First-principles data

| Crystal | Space group | Case | Method | Calculated band-gap energy [eV] |
|---|---|---|---|---|
| trigonal FeC₆Ge₂N₆ | No. 147 | lattice fixed to that of FeC₆Sn₂N₆ | HSE06 | 5.1 |
| NaCu7O4 | C2/m | - | r2SCAN | 1.1 |
| MoRu3Ni2 | Amm2 | - | LDA | 0.0 |
| B11 TiAu | P4/nmm | +3% biaxial strain in the (110) plane | TM | 0.0 |
| tetragonal Ta₂Ir₅RuC₄ | No. 139 | - | HSE06 | 0.0 |
| rhombohedral Co₃Al₃Si | No. 166 | - | HISS | 0.0 |
| CaNi2AlIn | I-4m2 | - | HSEsol | 0.0 |
| tetragonal Li₃In | No. 139 | - | LDA+SOC | 0.0 |